Simulation summary

Task: estimate the SevenNet-0+D3(BJ) (machine-learned potential) result for S substituting for Se in Sb4SeTe5 (space group R3m) (1 in 4).
Answer: substitution energy E_sub 0.06 eV

Q: What does DFT-PBEsol give for the (10-10) surface of Fe5Si (space group P-3m1) (13.6 Å film)?
A: The surface energy per unit area is 3.03 J m-2.

Q: What does DFT-PBEsol give for a (100) slab of Sc3Se (space group No. 82) (thickness t = 11.0 Å)?
A: The electron work function is 3.00 eV.

Task: estimate the DFT-PBEsol result for a (110) film of CdO (about 11 Å thick, with Hg for the outermost Cd).
Answer: density of states within about 0.2 eV of the Fermi energy 0.161 states/eV per atom

Task: estimate the MACE-MPA-0 (machine-learned potential) result for a (100) slab of Zn2In3 (space group No. 127) (thickness t = 7.2 Å).
Answer: surface energy per unit area 0.40 J m-2

Q: What does DFT-PBEsol give for a (010) slab of ZrPt6Zn5 (space group No. 65) (thickness t = 18.0 Å)?
A: The density of states within about 0.2 eV of the Fermi energy is 0.418 states/eV per atom.

Task: estimate the DFT-PBEsol result for a neutral As vacancy (next to 2 B and 2 Ga) in Ga3BN2As2 (space group Cm) (32-atom cell, from the pure elements).
Answer: E_f 2.20 eV

Q: What does hybrid DFT (HSE06) give for the (110) surface of NbRh2Al3 (space group P4/mmm) (6.2 Å film)?
A: The theoretical energy gap is 0.00 eV.

Q: What does BEEF-vdW give for La2AgAs2S (space group No. 12)?
A: The harmonic mean of the directional hole effective masses is 0.520 mₑ.

Q: What does r2SCAN+D3(BJ) give for the Ta_Zr defect in Hf2ZrS2Se4 (space group No. 164) (sublattice concentration 1/4)?
A: The a is 3.699 Å, the cell length c is 18.29 Å, the doped-site bond distance d_avg, averaged over the 6 nearest neighbours is 2.605 Å and the relative change in volume per atom is -1.303 %.

Q: What does SOGGA give for Ga5AlP4Sb2 (space group No. 8)?
A: The atomic volume is 22.6 Å^3/atom.

Task: estimate the PET-OMat-S (machine-learned potential) result for the N_i× defect in Ti5In3 (space group No. 193) (32-atom host supercell, In-rich regime).
Answer: E_f -4.31 eV